Simulation summary

Formula  Space group  Theory  K_0 [GPa]
Hg3Sc2Na2  #139  r2SCAN+rVV10  27
Zr3Sc8Na3S16  #160  DFT (r2SCAN)  74
TaZrScKN4  #160  DFT (r2SCAN)  166
In8Zn6PbSe20  #82  DFT (r2SCAN)  35